Simulation summary

| Crystal | Space group | Theory | Formation energy [eV per atom] |
|---|---|---|---|
| UCuAs2 | P4/nmm, no. 129 | r2SCAN | -0.68 |